crystal, space group, method, remark, formation energy referenced to the P4/nmm phases of Cu2NiSn and Cu2NiIn [meV atom⁻¹]
orthorhombic Cu4 In1 Ni2 Sn1, Imma, HISS, doubtful: it includes the strain energy of another functional's geometry, -7.890